Simulation summary

Q: What does DFT (r2SCAN) give for LiLaCdAs2 (space group P3m1)?
A: The net spin moment is 0.00 μ_B/atom.

Q: What does r2SCAN+rVV10 give for Cu4NiTiSe4 (space group I-4)?
A: The density is 6.39 g/cc, the formation energy ΔEcp relative to the most competing phases is 156 meV/atom and the E_coh per atom is 4.09 eV atom⁻¹.